With r2SCAN, we obtain for LaIr2Zn2B (P4/mmm, no. 123) a lattice constant a of 4.146 Å and a lattice constant c of 5.735 Å.